crystal & space group & case & functional & remark & result \\
\hline
vanadium tin germanide V$_{3}$Sn$_{5}$Ge & C2 & - & BLYP & - & D(E) averaged from about 0.4 eV below to about 0.4 eV above E$_{F}$ 0.687 states/eV per atom; electron spin polarization in an energy window around E$_{F}$ 8.85 %; largest single-site spin moment (m$_{max}$) 0.588 μB \\
zirconium cobalt germanide Zr$_{4}$Co$_{7}$Ge$_{6}$ & Im$\bar{3}$m & Zr-site Ca, substituted fraction x = 1/8 & vdW-DF2 & doubtful: the average over energy may be far from the value at the Fermi level itself, and can even change the other way & D(E) averaged from about 0.4 eV below to about 0.4 eV above E$_{F}$ 0.535 states/eV per atom \\
PdTa2Te6 & C2/m & - & SCAN+rVV10 & - & D(E) averaged from about 0.4 eV below to about 0.4 eV above E$_{F}$ 0.277 states/eV per atom \\
Hf3Cu4Si4 & C2/m & - & r2SCAN & - & D(E) averaged from about 0.4 eV below to about 0.4 eV above E$_{F}$ 0.370 states/eV per atom \\
Ni5Al3 & Cmmm & Pt substituting for Ni (next to 6 Al and 7 Ni), 1 in 20 & LDA & - & D(E) averaged from about 0.4 eV below to about 0.4 eV above E$_{F}$ 0.442 states/eV per atom \\
intermetallic TiRh$_{3}$ & Pm$\bar{3}$m & Ti-site Sc, substituted fraction x = 1/8 & r2SCAN+SOC & - & D(E) averaged from about 0.4 eV below to about 0.4 eV above E$_{F}$ 0.857 states/eV per atom \\
Ta3B2 & P4/mbm & Cu substituting for Ta (12-fold site), 8.33% Cu & BEEF-vdW & - & D(E) averaged from about 0.4 eV below to about 0.4 eV above E$_{F}$ 0.328 states/eV per atom \\
WCrFeAl & F-43m & neutral Al-on-W antisite, 32-atom cell & OFR2 & - & D(E) averaged from about 0.4 eV below to about 0.4 eV above E$_{F}$ 0.732 states/eV per atom; electron spin polarization in an energy window around E$_{F}$ -65.29 %; M$_{tot}$ per cell 10.96 μB; largest single-site spin moment (m$_{max}$) 1.806 μB \\